Simulation summary

[r²SCAN] amorphous Ga-Zn oxide (Ga:Zn = 1:5), Zn atom (bonded to 4 O; 3.49 Å from the defect) at an O vacancy holding two H (charge 0; as two H on metals; the missing O was bonded to 4 Zn; nearest metals Zn at 2.0 Å, Zn at 2.1 Å, Zn at 2.4 Å, Zn at 2.8 Å and Zn at 2.9 Å) (remark: not checked against measurements; a learned potential made the glass; includes a lasting rearrangement of the glass; with the core hole its sign may differ): Zn 1s binding energy shift without final-state effects, relative to the Zn average in the defect-free film = 0.07 eV, Zn 1s binding energy shift in the initial-state approximation, relative to the same atom without the defect = -0.30 eV
[r²SCAN] low-density non-crystalline InGaZnO4 (mass density 5.24 g/cm³), Zn atom (bonded to 3 O; to 4 O without the defect; 1.80 Å from the defect) at an O vacancy with one H 2.5 Å away (charge -1; as H on metal; the missing O was bonded to 2 In and 2 Zn; the metals nearest to the vacant site are In at 1.7 Å, Zn at 1.8 Å, In at 2.1 Å, Zn at 2.3 Å and Ga at 3.4 Å) (remark: not checked against measurements; a learned potential made the glass; it may ionize in a larger cell; metals trap two of the electrons, and in HSE06 such forms are almost never as stable as charge +1; without the cell's charged background, about 0.2 eV higher per unit of positive charge; with the core hole its sign may differ): Zn 1s binding energy shift without final-state effects, relative to the Zn average in the defect-free film = 0.68 eV, Zn 1s binding energy shift in the initial-state approximation, relative to the same atom without the defect = 0.54 eV
[r²SCAN] non-crystalline In–Ga–Zn oxide with [In]:[Ga]:[Zn] = 1:1:2, Zn atom (bonded to 5 O; 3.17 Å from the defect) at an O vacancy (charge +2; the missing O was bonded to 2 Ga and 1 Zn; nearest metals Zn at 2.6 Å, Ga at 2.9 Å, Ga at 3.0 Å, Zn at 3.1 Å and Zn at 3.2 Å) (remark: not checked against measurements; a learned potential made the glass; includes a lasting rearrangement of the glass; without the cell's charged background, about 0.2 eV higher per unit of positive charge; with the core hole its sign may differ): Zn 1s binding energy shift without final-state effects, relative to the Zn average in the defect-free film = -0.02 eV, Zn 1s binding energy shift in the initial-state approximation, relative to the same atom without the defect = 0.32 eV
[r²SCAN] amorphous In-Zn mixed oxide with a molar In-to-Zn ratio of 2:1, Zn atom (bonded to 4 O; 3.74 Å from the defect) at an O vacancy (charge +2; the missing O was bonded to 4 In; nearest metals In at 2.4 Å, In at 2.4 Å, In at 2.7 Å, In at 2.9 Å and Zn at 3.6 Å) (remark: not checked against measurements; a learned potential made the glass; without the cell's charged background, about 0.2 eV higher per unit of positive charge; with the core hole its sign may differ): Zn 1s binding energy shift without final-state effects, relative to the Zn average in the defect-free film = -0.09 eV, Zn 1s binding energy shift in the initial-state approximation, relative to the same atom without the defect = 0.11 eV
[r²SCAN] amorphous In-Zn mixed oxide with a molar In-to-Zn ratio of 1:3, Zn atom (bonded to 4 O; 2.90 Å from the defect) at interstitial H (charge +1; as a hydroxyl; nearest metals Zn at 2.4 Å, Zn at 2.5 Å, In at 2.6 Å, In at 2.9 Å and Zn at 2.9 Å) (remark: not checked against measurements; a learned potential made the glass; includes a lasting rearrangement of the glass; without the cell's charged background, about 0.2 eV higher per unit of positive charge; with the core hole its sign may differ): Zn 1s binding energy shift without final-state effects, relative to the Zn average in the defect-free film = 0.15 eV, Zn 1s binding energy shift in the initial-state approximation, relative to the same atom without the defect = 0.24 eV
[r²SCAN] amorphous In-Zn mixed oxide with a molar In-to-Zn ratio of 1:5, Zn atom (bonded to 4 O; 3.94 Å from the defect) at an O vacancy holding two H (charge +2; as one H on metal and a hydroxyl; the missing O was bonded to 2 In and 2 Zn; nearest metals Zn at 1.9 Å, Zn at 1.9 Å, In at 2.6 Å, In at 2.9 Å and Zn at 3.3 Å) (remark: not checked against measurements; a learned potential made the glass; without the cell's charged background, about 0.2 eV higher per unit of positive charge; with the core hole its sign may differ): Zn 1s binding energy shift without final-state effects, relative to the Zn average in the defect-free film = 0.06 eV, Zn 1s binding energy shift in the initial-state approximation, relative to the same atom without the defect = -0.12 eV
[r²SCAN] non-crystalline In–Ga–Zn oxide with [In]:[Ga]:[Zn] = 4:2:3, Zn atom (bonded to 4 O; 2.55 Å from the defect) at an O vacancy with one H 3.4 Å away (charge -1; as H on metal; the missing O was bonded to 1 In, 1 Ga and 2 Zn; the metals nearest to the vacant site are In at 1.4 Å, In at 2.1 Å, In at 2.1 Å, Zn at 3.0 Å and Ga at 3.4 Å) (remark: not checked against measurements; a learned potential made the glass; metals trap two of the electrons, and in HSE06 such forms are almost never as stable as charge +1; without the cell's charged background, about 0.2 eV higher per unit of positive charge; with the core hole its sign may differ): Zn 1s binding energy shift without final-state effects, relative to the Zn average in the defect-free film = 0.45 eV, Zn 1s binding energy shift in the initial-state approximation, relative to the same atom without the defect = 0.06 eV
[r²SCAN] amorphous In-Zn oxide (In:Zn = 1:2), Zn atom (neighbours O at 1.99, 2.00 and 2.00 Å; H at 1.74 Å; nearest metal Zn at 2.91 Å; 1.74 Å from the defect) at an O vacancy holding one H (charge +1; as H on metal; the missing O was bonded to 2 In and 2 Zn; nearest metals Zn at 1.9 Å, In at 2.1 Å, In at 2.2 Å, Zn at 2.7 Å and Zn at 3.4 Å) (remark: not checked against measurements; a learned potential made the glass; includes a lasting rearrangement of the glass; without the cell's charged background, about 0.2 eV higher per unit of positive charge; with the core hole its sign may differ): Zn 1s binding energy shift without final-state effects, relative to the Zn average in the defect-free film = 0.43 eV, Zn 1s binding energy shift in the initial-state approximation, relative to the same atom without the defect = 0.36 eV
[r²SCAN] non-crystalline In–Ga–Zn oxide with [In]:[Ga]:[Zn] = 1:1:4, Zn atom (bonded to 3 O and 1 H; to 4 O without the defect; 1.81 Å from the defect) (the lower in shift of 2 such) at an O vacancy holding one H (charge +1; as H on metal; the missing O was bonded to 1 In and 3 Zn; nearest metals Zn at 1.8 Å, Zn at 1.8 Å, Zn at 2.0 Å, In at 2.4 Å and Ga at 3.6 Å) (remark: not checked against measurements; a learned potential made the glass; without the cell's charged background, about 0.2 eV higher per unit of positive charge; with the core hole its sign may differ): Zn 1s binding energy shift without final-state effects, relative to the Zn average in the defect-free film = 0.78 eV, Zn 1s binding energy shift in the initial-state approximation, relative to the same atom without the defect = 1.14 eV
[r²SCAN] amorphous Ga-Zn mixed oxide with a molar Ga-to-Zn ratio of 1:1, Zn atom (neighbours O at 1.89, 2.02, 2.06 and 2.15 Å; nearest metal Ga at 2.80 Å; 2.44 Å from the defect) at interstitial H (charge +1; as a hydroxyl; nearest metals Zn at 2.4 Å, Zn at 2.5 Å, Zn at 2.5 Å, Ga at 3.0 Å and Zn at 3.0 Å) (remark: not checked against measurements; a learned potential made the glass; without the cell's charged background, about 0.2 eV higher per unit of positive charge; with the core hole its sign may differ): Zn 1s binding energy shift without final-state effects, relative to the Zn average in the defect-free film = 0.43 eV, Zn 1s binding energy shift in the initial-state approximation, relative to the same atom without the defect = 0.52 eV
[r²SCAN] non-crystalline In–Ga–Zn oxide with [In]:[Ga]:[Zn] = 1:3:2, Zn atom (bonded to 5 O; 3.17 Å from the defect) at an O vacancy (charge 0; the missing O was bonded to 1 In and 2 Ga; nearest metals Ga at 1.6 Å, Ga at 1.8 Å, In at 2.5 Å, Ga at 3.0 Å and Zn at 3.2 Å) (remark: not checked against measurements; a learned potential made the glass; with the core hole its sign may differ): Zn 1s binding energy shift without final-state effects, relative to the Zn average in the defect-free film = -0.11 eV, Zn 1s binding energy shift in the initial-state approximation, relative to the same atom without the defect = 0.12 eV
[r²SCAN] amorphous In-Ga-Zn oxide (In:Ga:Zn = 1:4:1), Zn atom (bonded to 5 O; 3.92 Å from the defect) at an O vacancy holding one H (charge -1; as H on metal; the missing O was bonded to 1 In, 2 Ga and 1 Zn; nearest metals Ga at 1.7 Å, Zn at 2.1 Å, In at 2.3 Å, Ga at 2.6 Å and Ga at 3.4 Å) (remark: not checked against measurements; a learned potential made the glass; metals trap two of the electrons, and in HSE06 such forms are almost never as stable as charge +1; includes a lasting rearrangement of the glass; without the cell's charged background, about 0.2 eV higher per unit of positive charge; with the core hole its sign may differ): Zn 1s binding energy shift without final-state effects, relative to the Zn average in the defect-free film = -0.20 eV, Zn 1s binding energy shift in the initial-state approximation, relative to the same atom without the defect = 0.01 eV
[r²SCAN] non-crystalline In–Ga–Zn oxide with [In]:[Ga]:[Zn] = 2:1:3, Zn atom (bonded to 4 O; 3.56 Å from the defect) at an O vacancy holding two H (charge 0; as two H on metals; the missing O was bonded to 1 Ga and 3 Zn; nearest metals Zn at 1.9 Å, Zn at 2.0 Å, Zn at 2.5 Å, Ga at 3.2 Å and Zn at 3.3 Å) (remark: not checked against measurements; a learned potential made the glass; with the core hole its sign may differ): Zn 1s binding energy shift without final-state effects, relative to the Zn average in the defect-free film = -0.26 eV, Zn 1s binding energy shift in the initial-state approximation, relative to the same atom without the defect = 0.12 eV
[r²SCAN] amorphous Ga-Zn mixed oxide with a molar Ga-to-Zn ratio of 1:2, Zn atom (bonded to 4 O; 3.14 Å from the defect) at interstitial H (charge -1; as a hydroxyl; nearest metals Zn at 2.4 Å, Zn at 2.6 Å, Zn at 2.6 Å, Zn at 2.6 Å and Zn at 2.7 Å) (remark: not checked against measurements; a learned potential made the glass; metals trap two of the electrons, and in HSE06 such forms are almost never as stable as charge +1; includes a lasting rearrangement of the glass; without the cell's charged background, about 0.2 eV higher per unit of positive charge; with the core hole its sign may differ): Zn 1s binding energy shift without final-state effects, relative to the Zn average in the defect-free film = 0.02 eV, Zn 1s binding energy shift in the initial-state approximation, relative to the same atom without the defect = -0.02 eV
[r²SCAN] non-crystalline In–Ga–Zn oxide with [In]:[Ga]:[Zn] = 5:1:6, Zn atom (bonded to 4 O; to 5 O without the defect; 2.46 Å from the defect) at an O vacancy (charge +2; the missing O was bonded to 2 In and 2 Zn; nearest metals In at 2.2 Å, Zn at 2.5 Å, Zn at 2.5 Å, Zn at 2.9 Å and Zn at 3.2 Å) (remark: not checked against measurements; a learned potential made the glass; includes a lasting rearrangement of the glass; without the cell's charged background, about 0.2 eV higher per unit of positive charge; with the core hole its sign may differ): Zn 1s binding energy shift without final-state effects, relative to the Zn average in the defect-free film = -0.02 eV, Zn 1s binding energy shift in the initial-state approximation, relative to the same atom without the defect = 0.35 eV
[r²SCAN] non-crystalline In–Ga–Zn oxide with [In]:[Ga]:[Zn] = 1:3:6, Zn atom (bonded to 5 O; 3.28 Å from the defect) at an O vacancy holding two H (charge 0; as two H on metals; the missing O was bonded to 1 Ga and 3 Zn; nearest metals Ga at 1.6 Å, Zn at 2.1 Å, Zn at 2.2 Å, Zn at 2.7 Å and Zn at 3.4 Å) (remark: not checked against measurements; a learned potential made the glass; with the core hole its sign may differ): Zn 1s binding energy shift without final-state effects, relative to the Zn average in the defect-free film = -0.07 eV, Zn 1s binding energy shift in the initial-state approximation, relative to the same atom without the defect = 0.02 eV